Calculated properties

Formula	Symmetry	Theory	ΔE_mix vs. P6/mmm Sc2NbB6 and P6/mmm Hf2NbB6 [meV/atom]
hexagonal HfScNbB6	P-6m2, hexagonal	RPA@r2SCAN	-26.86